Computed values

compound; case; functional; remark; 0 K thermochemical limit for the reaction [eV]
gas-phase dissociative electron attachment e⁻ + TaCpCl4 → TaCpCl3 + Cl⁻; -; PBE0-D3(BJ)//ωB97X-D3(BJ); not checked against measurements; -0.20
the gas-phase dissociative ionization e⁻ + In(NH2) → In⁺ + NH2 + 2 e⁻; -; B2GP-PLYP-D3(BJ)//ωB97X-D3(BJ); not checked against measurements; 8.79
gas-phase SiCl₃⁺ formation via e⁻ + Ta(SiCl₃)Cl₄ → TaCl₄ + SiCl₃⁺ + 2e⁻; -; ωB97M-V//ωB97X-D3(BJ); not checked against measurements; 9.68
gas-phase negative ion formation via e⁻ + GeF₂Cl → GeF₂ + Cl⁻; -; CCSD(T)//ωB97X-D3(BJ); not checked against measurements; -1.96
dissociative attachment process e + FeOCl₂ → O + FeCl₂⁻ in the gas phase; -; CCSD(T)//ωB97X-D3(BJ); "not checked against measurements; some of this molecule's thresholds have a large triples correction"; 0.46
gas-phase ion-pair formation e⁻ + YCl3(OMe2) → YCl3⁻ + Me2O⁺ + e⁻; -; ωB97M-V//ωB97X-D3(BJ); not checked against measurements; 9.71
the gas-phase dissociative electron attachment e⁻ + SnH2(NMe2) → SnH2 + NMe2⁻; -; CCSD(T)//ωB97X-D3(BJ); not checked against measurements; 1.10
gas-phase dissociative ionization e⁻ + SiF2(OSiMe3) → SiF(OSiMe3)⁺ + F + 2 e⁻; -; ωB97M-V//ωB97X-D3(BJ); not checked against measurements; 13.48
the gas-phase dissociative ionization e⁻ + Co(CO)2(NO) → Co(CO)2⁺ + NO + 2 e⁻; -; B2GP-PLYP-D3(BJ)//ωB97X-D3(BJ); not checked against measurements; 8.27
the gas-phase ion-pair formation e⁻ + Ir(O2CH) → Ir⁺ + O2CH⁻ + e⁻; -; B2GP-PLYP-D3(BJ)//ωB97X-D3(BJ); "not checked against measurements; a ground state's spin is unsure"; 8.47
gas-phase ion-pair process e⁻ + Zn(CF₃)₂ → Zn(CF₃)⁺ + CF₃⁻ + e⁻; -; B2GP-PLYP-D3(BJ)//ωB97X-D3(BJ); not checked against measurements; 9.53
gas-phase dissociative electron attachment e⁻ + AlMe2(CH2SiMe3) → AlMe(CH2SiMe3) + CH3⁻; -; B2GP-PLYP-D3(BJ)//ωB97X-D3(BJ); not checked against measurements; 3.50
NNN⁺ + H + 2e⁻ channel in electron ionization of gaseous HN₃; parent molecule: hydrazoic acid; r2SCAN-D4//ωB97X-D3(BJ); -; 14.66
gas-phase dissociative ionization e⁻ + RuCpH → RuH + Cp⁺ + 2 e⁻; -; PBE0-D3(BJ)//ωB97X-D3(BJ); not checked against measurements; 11.84
gas-phase ion-pair formation e⁻ + SiCpMe → SiMe⁺ + Cp⁻ + e⁻; -; CCSD(T)//ωB97X-D3(BJ); not checked against measurements; 8.22
ion-pair production in the gas phase (e + SOF₄ → SOF₃⁺ + F⁻ + e); -; CCSD(T)//ωB97X-D3(BJ); not checked against measurements; 8.97